Computed values

α-cristobalite SiO2(101) with 4.9 single silanols per nm², band of the bend of OH bonded to Si (mixed with the Si-O stretch of OH bonded to Si; motion of the slab's own bonds; the 2nd highest in wavenumber of 3 such; one mode per cell) at the reacting site after the step Ge-O-H* + HfCl4 → Ge-O-HfCl3* + HCl (earlier: GeCl4 binds at O-H and loses Cl as HCl, then H2O replaces the grafted group's Cl with OH, releasing HCl (three times)), 1.6 nm² cell by PBEsol (remark: not checked against measurements; the product may have lower forms) => out-of-plane IR intensity per cell 0.1 km/mol